Within PBE, Pb2OFCl (Cmme) is found to have a calculated E$_g$ of 2.58 eV.